DFT-PBEsol predicts that a neutral silicon monovacancy (V_Si) (site 3 of 11) in Ge4Si11C (space group Cm) (cell size N_atoms = 32) has an avg. 1NN radial relaxation around the defect (+ outward, − inward) of 0.083 Å and a maximum change in position of a host atom of 0.478 Å.
r²SCAN+D3(BJ)-ATM gives the (110) face of Ga2SiS (space group I-42d) (5.9-Å-thick slab) a calculated minimum direct band gap of 0.443 eV.
DFT-r2SCAN predicts that the (10-11) face of Ni2CoFe2 (space group R-3m) (6.4-Å-thick slab) has a net magnetic moment μ of 1.83 Bohr magnetons per atom.
DFT-r2SCAN predicts that a (110) thin film of ordered Ta2W0.5Mo0.5 (approximately 9 Å thick, with Cr on the outermost W sites) (remark: doubtful) has a work function Φ of 4.68 eV.
DFT-PBEsol gives a bromine substitutional on oxygen (Br_O) in IrScBa2O6 (space group Fm-3m) (site fraction 1/18) (remark: doubtful) an energy of substitution of 3.68 eV.
BEEF-vdW predicts that a palladium substitutional on nickel (Pd_Ni) (11-fold site) in ZnNi2Y (space group Pmma) (25% Pd doping) has a density of states N(E) averaged over approximately EF ± 0.4 eV of 0.696 states/eV per atom.
DFT-PBEsol predicts that Co4Ir3 (space group R3m) has a unit cell dimension a of 2.623 Å and a c-axis lattice parameter of 43.23 Å.
BEEF-vdW gives a zirconium substitutional on niobium (Zr_Nb) (site 1 of 3) in V2Nb3C2N3 (space group P3m1) (site fraction 1/12) a density of states N(E) averaged over approximately EF ± 0.4 eV of 0.559 states/eV per atom.
DFT-HSE06 predicts that the (110) surface of Sc4ZrZn (space group P4/mmm) (9.1 Å film) has a calculated bandgap of 0.00 eV.
DFT-r2SCAN gives B substituting for C in TiSiC2 (space group P-4m2) (1 in 16) a M_tot per cell of 1 μB and a largest local magnetic moment (spin contribution) of 0.319 μB.
DFT-PBEsol predicts that the (010) face of Zr6C2O (space group Pnnm) (8.5-Å-thick slab) has a specific surface energy of 2.36 J/m2.
DFT-PBEsol gives the (110) face of AlZnMg3 (space group C2/m) (12.5-Å-thick slab) a density of states N(E) averaged over approximately EF ± 0.2 eV of 0.442 states/eV per atom.
DFT-r2SCAN predicts that a silicon substitutional on arsenic (Si_As) in AlGa3P2As2 (space group Amm2) (site fraction 1/8) has a unit cell dimension a of 3.906 Å, a unit-cell edge length b of 7.877 Å, a c-axis lattice parameter of 11.19 Å, an average of the 4 shortest interatomic distances from the doping site of 2.404 Å and a relative change in volume per atom of -0.051 %.
DFT-PBEsol gives a sulfur substitutional on oxygen (S_O) in Sn3La5O (space group Fmmm) (site fraction 1/4) an energy of substitution of 2.97 eV.
DFT (LDA) predicts that a neutral magnesium-on-zinc antisite defect (Mg_Zn) in Zn2MgTe3 (space group I-4m2) (30-atom supercell, elemental reference states) (remark: doubtful: it includes the strain energy of another functional's geometry) has a formation enthalpy of -0.87 eV.
DFT-r2SCAN gives P substituting for S (site 2 of 6) in Cd3Zn5S6Te2 (space group P3m1) (1 in 18) a unit cell dimension a of 4.051 Å, a c-axis lattice parameter of 26.86 Å, an average of the 4 shortest interatomic distances from the doping site of 2.465 Å and a relative change in volume per atom of -0.181 %.